Calculated properties

| formula | case | method | remark | nearest nonbonded approach of adsorbate W to surface N [angstrom] | largest Δd(W-F) on adsorption [angstrom] |
|---|---|---|---|---|---|
| WF6 adsorbed on β-Si3N4(0001) with 6.0 Si-H and 6.0 NH per nm² | coverage 0.67 per nm², intact | r2SCAN+rVV10 | the gap nearly closes, so it's sensitive to the cell and method | 3.89 | 0.003 |